{"compound": "Fe6CoGe", "space_group": "R-3m, rhombohedral", "method": "DFT (r2SCAN)", "calculated density [g/cm³]": 8.20, "energy relative to competing phases [meV atom⁻¹]": 20, "crystal binding energy relative to isolated atoms [eV per atom]": 4.66, "density of states at the Fermi level [per eV per atom]": 0.54}
{"compound": "ScNiGa5", "space_group": "P4/mmm, tetragonal", "method": "r²SCAN+rVV10", "calculated density [g/cm³]": 6.80, "energy relative to competing phases [meV atom⁻¹]": -4, "crystal binding energy relative to isolated atoms [eV per atom]": 3.94, "density of states at the Fermi level [per eV per atom]": 0.34}
{"compound": "SrCu2GeS4", "space_group": "P3_221, trigonal", "method": "DFT (r2SCAN)", "calculated density [g/cm³]": 4.17, "energy relative to competing phases [meV atom⁻¹]": -9, "crystal binding energy relative to isolated atoms [eV per atom]": 4.10, "experiment": "SrCu2GeS4 (trigonal): density = 4 g/cm³ (directly measured density)"}
{"compound": "Nb2Pt3", "space_group": "Immm, orthorhombic", "method": "DFT (r2SCAN)", "calculated density [g/cm³]": 15.95, "energy relative to competing phases [meV atom⁻¹]": 21, "crystal binding energy relative to isolated atoms [eV per atom]": 6.68, "density of states at the Fermi level [per eV per atom]": 0.56}
{"compound": "SrLaPt", "space_group": "Pmmn", "method": "r²SCAN+rVV10", "calculated density [g/cm³]": 6.37, "energy relative to competing phases [meV atom⁻¹]": 32, "crystal binding energy relative to isolated atoms [eV per atom]": 4.87, "density of states at the Fermi level [per eV per atom]": 0.76}
{"compound": "La3Ni2Zn", "space_group": "P21/c", "method": "DFT (r2SCAN)", "calculated density [g/cm³]": 7.19, "energy relative to competing phases [meV atom⁻¹]": 22, "crystal binding energy relative to isolated atoms [eV per atom]": 4.02, "density of states at the Fermi level [per eV per atom]": 0.75}
{"compound": "TiVC", "space_group": "I-42d, tetragonal", "method": "DFT (r2SCAN)", "calculated density [g/cm³]": 5.11, "energy relative to competing phases [meV atom⁻¹]": 69, "crystal binding energy relative to isolated atoms [eV per atom]": 6.28, "density of states at the Fermi level [per eV per atom]": 0.44}
{"compound": "Cu7Zn4Ge", "space_group": "P1", "method": "DFT (r2SCAN)", "calculated density [g/cm³]": 8.67, "energy relative to competing phases [meV atom⁻¹]": 32, "crystal binding energy relative to isolated atoms [eV per atom]": 3.14, "density of states at the Fermi level [per eV per atom]": 0.26}
{"compound": "Zr4TaAl3", "space_group": "I4/mcm", "method": "DFT (r2SCAN)", "calculated density [g/cm³]": 6.54, "energy relative to competing phases [meV atom⁻¹]": 37, "crystal binding energy relative to isolated atoms [eV per atom]": 5.59, "density of states at the Fermi level [per eV per atom]": 0.60}
{"compound": "YCu4Si2", "space_group": "Cmmm", "method": "DFT (r2SCAN)", "calculated density [g/cm³]": 6.55, "energy relative to competing phases [meV atom⁻¹]": 35, "crystal binding energy relative to isolated atoms [eV per atom]": 4.56, "density of states at the Fermi level [per eV per atom]": 0.27}
{"compound": "Li13Mg3", "space_group": "Amm2, orthorhombic", "method": "r²SCAN+rVV10", "calculated density [g/cm³]": 0.82, "energy relative to competing phases [meV atom⁻¹]": 6, "crystal binding energy relative to isolated atoms [eV per atom]": 1.67, "density of states at the Fermi level [per eV per atom]": 0.45}
{"compound": "Li2CuSn", "space_group": "Fm-3m, cubic", "method": "DFT (r2SCAN)", "calculated density [g/cm³]": 5.34, "crystal binding energy relative to isolated atoms [eV per atom]": 2.74, "density of states at the Fermi level [per eV per atom]": 0.279}
{"compound": "KHoO2", "space_group": "R-3m, rhombohedral", "method": "r²SCAN+rVV10", "calculated density [g/cm³]": 6.29, "energy relative to competing phases [meV atom⁻¹]": -164, "experiment": "density = 6.11 g/cm³ (α-NaFeO2 type, powder, directly measured, not X-ray density)"}
{"compound": "TaMo2O6", "space_group": "P4_2/mnm, tetragonal", "method": "DFT (r2SCAN)", "calculated density [g/cm³]": 7.50, "energy relative to competing phases [meV atom⁻¹]": 56, "crystal binding energy relative to isolated atoms [eV per atom]": 6.41}
{"compound": "BaZn2Al5", "space_group": "Immm", "method": "DFT (r2SCAN)", "calculated density [g/cm³]": 4.20, "energy relative to competing phases [meV atom⁻¹]": 32, "crystal binding energy relative to isolated atoms [eV per atom]": 3.04, "density of states at the Fermi level [per eV per atom]": 0.25}
{"compound": "SrAl2Si2", "space_group": "P-3m1, trigonal", "method": "DFT (r2SCAN)", "calculated density [g/cm³]": 2.91, "energy relative to competing phases [meV atom⁻¹]": -63, "crystal binding energy relative to isolated atoms [eV per atom]": 4.02, "density of states at the Fermi level [per eV per atom]": 0.08}